{"compound": "HfO3Tl2", "space_group": "P-3, no. 147", "system": "(0001) slab", "method": "r2SCAN+rVV10", "VBM depth below vacuum [eV]": 4.6}
{"compound": "copper(I) orthovanadate", "space_group": "Pnnm, no. 58", "method": "r2SCAN+U", "net magnetization [μB per atom]": 0.0}
{"compound": "C4Hf7MgN4", "space_group": "R3m, no. 160", "method": "LDA", "average volume per atom [Å³ per atom]": 12}
{"compound": "MgZn2WO6", "space_group": "R3", "method": "r²SCAN", "theoretical E_g [eV]": 3.0}
{"compound": "As7MoRe2", "space_group": "I4/mmm, no. 139", "system": "(112) slab", "method": "RPBE", "DFT-RPBE adsorption energy E_ad of molecularly adsorbed H2 [eV]": -0.25}
{"compound": "HfHo2Ir2Re6Sc", "space_group": "P3m1, no. 156", "system": "(0001) slab", "method": "r²SCAN", "surface formation energy [J m⁻²]": 2.5}
{"compound": "copper(II) niobate", "space_group": "Pbcn, no. 60", "method": "r²SCAN", "bulk modulus K [GPa]": 132}
{"compound": "B35 CoSn", "method": "r²SCAN", "density [g cm⁻³]": 8.62, "atomisation energy per atom [eV/atom]": 3.94, "electronic density of states at the Fermi level N(E_F) [per eV per atom]": 0.507}
{"compound": "O3SbSc", "space_group": "P-31c, no. 163", "method": "r²SCAN", "bulk modulus K [GPa]": 29}
{"compound": "FePRu", "space_group": "P-62m, no. 189", "system": "(11-21) slab, slab: large", "method": "r²SCAN", "ΔE_F* (r2SCAN) [eV]": -0.95}
{"compound": "NH4Mo3S6·NH3", "space_group": "P1, no. 1", "method": "r2SCAN+rVV10", "theoretical E_g [eV]": 0.3}
{"compound": "Ir2Ru3V", "space_group": "P1, no. 1", "method": "r²SCAN", "G [GPa]": 198, "Young's modulus E [GPa]": 497}